First-principles data

Ca5HfMgO8 (110) (Immm) was studied in DFT (r2SCAN), where its surface energy equals 0.8 J/m².

Bi4CuMg2NiY2 (R3m) was studied in HSE06+D3, where its formation energy equals -0.6 eV per atom.